First-principles data

Q: What does r2SCAN+rVV10 give for RbCeTe2 (rubidium cerium telluride) (space group R-3m)?
A: The calculated least direct gap is 1.01 eV and the calculated band gap with spin-orbit coupling is 0.93 eV.

Task: estimate the r²SCAN result for the (10-10) surface of Hf2NbMn8Al (space group P3m1) (slab: large).
Answer: adsorption energy of H by r2SCAN -1.03 eV, adsorption energy of S by r2SCAN -3.46 eV and adsorption energy of H less that of S by r2SCAN 2.42 eV

Task: estimate the r²SCAN result for a (001)-oriented surface of Tb-Pd-Ag compound Tb2PdAg (space group P4/mmm).
Answer: surface energy 1.15 J/m²

Q: What does r²SCAN give for ScIr2O6 (scandium iridium oxide) (space group P-31m)?
A: The magnetic moment is 0.00 μB per atom.

Task: estimate the r²SCAN result for a (11-20)-oriented surface of Hf-Ti-Al compound HfTiAl (space group P-3m1) (remark: on (11−20), with the saddle 0.66 eV below the gas).
Answer: barrier to splitting gaseous H2O in r2SCAN 0.00 eV

Task: estimate the r²SCAN result for pyrochlore Lu2V2O7.
Answer: density 7.72 g/cm³, energy above competing phases 45 meV/atom, cohesive energy 6.66 eV/atom and states at Fermi level 0.05 per eV per atom

Q: What does r²SCAN give for LaNi12B6 (space group Cmc21)?
A: The calculated band gap is 0.00 eV.
Measurements on LaNi12B6 (phase not stated) find a band gap of 0 eV (a metal, no gap).

Q: What does r²SCAN give for LaGeSbO6 (space group P312)?
A: The formation energy is -2.36 eV per atom.

Task: estimate the r2SCAN+D4 result for a (110)-oriented surface of La2ZnO4 (lanthanum zinc oxide) (space group Pnma).
Answer: surface energy 0.90 J/m²

Q: What does the study of doping limits (r2SCAN+rVV10, against HSE06's band edges) give for rock-salt lead monoselenide?
A: The n-type doping limit below the conduction-band bottom is -0.30 eV and the p-type doping limit above the valence-band top is -0.74 eV.

Q: What does HSE06+D3 give for MgHg2Se2S (space group Cmc2_1)?
A: The calculated band gap is 1.35 eV.

Q: What does r2SCAN+rVV10 give for PbSi7 (lead silicide) (space group P-43m)?
A: The shear modulus is 54 GPa and the Young's modulus is 134 GPa.

Q: What does HSE06 give for Sr2SeBr2 (space group P-3m1)?
A: The calculated least direct gap is 4.70 eV.

Task: estimate the r²SCAN result for Ti2Ta2C3 (titanium tantalum carbide) (space group C2/m).
Answer: volume 12.0 Å³ per atom

Task: estimate the HSE06 result for Ba3Sc2O5Te (space group P4/mmm).
Answer: calculated least direct gap 2.73 eV

Task: estimate the r²SCAN result for CaZnGe (space group P63/mmc).
Answer: magnetic moment 0.00 μB per atom